In experiments on C (Fd-3m), the refractive index is 2.42 (diamond, at 514.5 nm). Calculations on cubic diamond (C) with HSE06+BSE yield a refractive index n at 589 nm with electron-hole interaction of 2.504. With HSE06+BSE, we obtain for HfLu$_2$O$_5$ in Cmcm a refractive index n at 589 nm with electron-hole interaction of 1.969. Calculations on HfMg$_2$O$_4$ in Fd-3m (pressure: 16 GPa) with HSE06+BSE yield a refractive index n at 589 nm with electron-hole interaction of 1.933. Calculations on Mg$_2$NH in R-3m with G0W0+BSE yield a refractive index n at 589 nm with electron-hole interaction of 2.398.